Simulation summary

Formula & Case & Method & Remark & Result \\
\hline
MoI4 adsorbate on tetragonal MoSi2(112) (Si termination) precovered with CH3 at 6.5 nm⁻² & 1.24 nm² surface supercell & optB88-vdW//rev-vdW-DF2 & the same calculation in rev-vdW-DF2 missed its lab check on clean surfaces; the surface itself rearranges; the layer has a lower arrangement that the search missed; may include a further rebuilding of the surface & ΔE_ads (negative for stable adsorption) -0.68 eV \\
CH3 on Si-terminated NiSi2(111) with a preadsorbed PF3 density of 1.7 × 10¹⁴ cm⁻² & 1.15 nm² surface supercell & r2SCAN+rVV10//rev-vdW-DF2 & the same calculation in rev-vdW-DF2 missed its lab check on clean surfaces; an adsorbed state may be short-lived & ΔE_ads (negative for stable adsorption) -2.71 eV; change in adsorption energy relative to the clean surface (positive = weaker binding) -0.01 eV \\
Co(iPr-dad)2 adsorbed on Co/Si-terminated CoSi(100) precovered with 0.6 iPr-dad per nm² & 1.56 nm² cell, iPr-dad: 1,4-diisopropyl-1,4-diazabutadiene & rev-vdW-DF2 & this method missed its lab check on clean surfaces & ΔE_ads (negative for stable adsorption) -1.78 eV; change in adsorption energy relative to the clean surface (positive = weaker binding) 0.38 eV \\
SiH3Cl adsorbed on Ru/Si-terminated CsCl-type RuSi(110) precovered with 13.4 O per nm² & 0.97 nm² cell & rev-vdW-DF2 & this method missed its lab check on clean surfaces; the surface itself rearranges; the layer rearranges into a lower form than its reference; it may split as it lands; the layer has a lower arrangement that the search missed; may include a further rebuilding of the surface & ΔE_ads (negative for stable adsorption) -0.34 eV \\
SiHMe3 adsorbed on hydroxylated bixbyite Y2O3(111), with 3.1 bridging OH per nm² & molecular adsorption, coverage 0.52 nm⁻² & rev-vdW-DF2//r2SCAN+rVV10 & not checked against measurements; at best metastable, as a reacted form is lower in r2SCAN+rVV10 & binding energy to the surface (negative if bound) -0.53 eV \\
W(CO)6 on clean Si0.5Ge0.5(100)-p(2×2) with buckled dimers & molecular adsorption, coverage 0.82 nm⁻² & ωB97M-V//r2SCAN+rVV10 & the same calculation in r2SCAN+rVV10 missed its lab check; one random arrangement of the alloy & binding energy to the surface (negative if bound) -0.63 eV \\
Al(dmap)(CH3)2 adsorbed on Al/Ni-terminated NiAl(110) precovered with 2.4 dmap per nm² & 1.64 nm² cell, dmap: 1-dimethylamino-2-propoxide & r2SCAN+rVV10//rev-vdW-DF2 & the same calculation in rev-vdW-DF2 missed its lab check on clean surfaces; the layer has a lower arrangement that the search missed & ΔE_ads (negative for stable adsorption) -0.57 eV \\
HN(CH3)2 adsorbed on Al-terminated γ-TiAl(110) precovered with 17.5 Al per nm² & 1.37 nm² surface supercell & rev-vdW-DF2 & this method missed its lab check on clean surfaces & ΔE_ads (negative for stable adsorption) -1.11 eV; change in adsorption energy relative to the clean surface (positive = weaker binding) 0.05 eV \\